{"formula": "Pt4AgTiCu4", "sg": "Pmmm, orthorhombic", "case": "at a pressure of 20 GPa", "xc": "PET-OMat-S (machine-learned potential)", "V/N [Å³ per atom]": 13.1}
{"formula": "PtZn2Al", "sg": "P63/mmc", "xc": "BEEF-vdW", "V/N [Å³ per atom]": 16.2}
{"formula": "SnSi7", "sg": "Amm2, orthorhombic", "case": "+2.25% axial strain in the [001] direction", "xc": "DFT (r2SCAN)", "V/N [Å³ per atom]": 22.0}
{"formula": "CsRb3TeHI", "sg": "Imm2", "xc": "DFT-PBEsol", "V/N [Å³ per atom]": 41.2}
{"formula": "Sn3ZnO4", "sg": "Pm, monoclinic", "xc": "DFT-PBEsol", "V/N [Å³ per atom]": 18.7}
{"formula": "Au2Ag8InSb", "sg": "C2/m, monoclinic", "case": "at a pressure of 10 GPa", "xc": "TM", "V/N [Å³ per atom]": 16.5}
{"formula": "YScPt", "sg": "P4/nmm, tetragonal", "xc": "PET-OMat-S (machine-learned potential)", "V/N [Å³ per atom]": 23.3}
{"formula": "ZrSn2S4Se2", "sg": "P3m1", "case": "at 2 GPa", "xc": "rVV10", "V/N [Å³ per atom]": 23.2}
{"formula": "Re3Se4Te2", "sg": "P-3m1, trigonal", "xc": "rVV10", "V/N [Å³ per atom]": 23.3}
{"formula": "Pb2ZnSe2Te", "sg": "P-3m1, trigonal", "xc": "DFT (LDA)", "V/N [Å³ per atom]": 25.6}
{"formula": "BaCd2AgZn", "sg": "Fmm2, orthorhombic", "xc": "MACE-MPA-0 (machine-learned potential)", "V/N [Å³ per atom]": 26.6}
{"formula": "Ca10CuAg", "sg": "I4/mmm", "xc": "hybrid DFT (HSE06)", "V/N [Å³ per atom]": 37.3}
{"formula": "GaAl5N5As", "sg": "R3, rhombohedral", "xc": "DFT-PBEsol", "V/N [Å³ per atom]": 12.2}
{"formula": "LiAlI4", "sg": "I-4", "xc": "hybrid DFT (HSE06)", "V/N [Å³ per atom]": 43.5}
{"formula": "InAg4Sn", "sg": "C2/m, monoclinic", "xc": "DFT (r2SCAN)", "V/N [Å³ per atom]": 19.5}
{"formula": "CaMo2O4", "sg": "I41/amd, tetragonal", "xc": "SOGGA11", "V/N [Å³ per atom]": 11.6}